First-principles data

crystal & case & method & remark & result \\
\hline
monoclinic HfO$_2$ & substitutional Sr impurity at the Hf site neighboring a substitutional Si impurity at the Hf site (SrHf–SiHf), charge -1, spin 1/2, about C1 symmetry, nucleus: Si with 5 O at 1.67 to 1.84 Å, part of the defect, 3.0 Å from the atom with the most spin & HSE06 hybrid DFT & this charge is never the stable one; the isotropic part lacks core polarization & weakest principal silicon-29 hyperfine coupling 18.4 MHz; ²⁹Si principal hyperfine coupling constant (intermediate in magnitude) 19.5 MHz; largest-magnitude principal value of the ²⁹Si hyperfine tensor 20.2 MHz \\
α-cristobalite SiO$_2$(101) surface with 4.9 single silanol groups/nm² & reaction O-SiMe2(NMe2)* + O → O-SiOMe(NMe2)* + Me (ligand's substitution by a radical; following O-H* + SiMe2(NMe2)2 → O-SiMe2(NMe2)* + HNMe2; the grafted Si is bonded to one O of the surface), in-plane supercell area of 1.63 nm² & r2SCAN+rVV10 & - & ΔE$_{ZPE}$ of reaction, separated products minus separated reactants -0.10 eV \\